{"compound": "LaFeF6", "space_group": "Fm-3m, cubic", "system": "(110) plane strained biaxially by +0.8%", "method": "PET-OMat-S (machine-learned potential)", "atomic volume [A^3/atom]": 20}
{"compound": "Ag2ScInBr6", "space_group": "R3, rhombohedral", "method": "PBEsol", "ε(0)": 15}
{"compound": "HfSnSe3Te", "space_group": "P3m1, trigonal", "method": "r2SCAN", "near-Fermi-level density of states (DOS, window half-width ≈ 0.2 eV) [states/eV per atom]": 0.097}
{"compound": "In2GaPBi2", "space_group": "P3m1", "method": "r²SCAN+D3(BJ)-ATM", "atomic volume [A^3/atom]": 31}
{"compound": "Ca3CoC4", "space_group": "C2/m", "method": "vdW-DF-cx", "E_form [eV/atom]": -0.1}
{"compound": "ordered In0.5Al0.5Sb", "space_group": "P-4m2, tetragonal", "method": "HSE06", "remark": "without LO-TO splitting", "top zone-centre optical mode [cm⁻¹]": 326}
{"compound": "Sn3N4", "space_group": "R-3m", "method": "LDA", "minimum optical phonon frequency ω_min at the Γ point (imaginary modes negative) [cm⁻¹]": -69.63}
{"compound": "Ti3V3Al2C4", "space_group": "P-3m1, trigonal", "method": "r2SCAN", "electron-phonon resistivity at 300 K [μΩ cm]": 25}
{"compound": "GaAl4N5", "space_group": "I-4", "method": "PBEsol", "linear birefringence (e-ray index minus o-ray index)": -0.002}
{"compound": "hcp silver", "system": "under +4.5% shear between [0001] and [11-20]", "method": "PET-OMat-S (machine-learned potential)", "energy relative to the unstrained structure [meV per atom]": 2.625, "τ [GPa]": 1.064}
{"compound": "SrCaIn2Sn8", "space_group": "C2/m, monoclinic", "method": "PBEsol", "E_form [eV/atom]": -0.3}
{"compound": "Hf3S2SeTe3", "space_group": "R3, rhombohedral", "method": "rVV10", "minimum optical phonon frequency ω_min at the Γ point (imaginary modes negative) [cm⁻¹]": 58.50}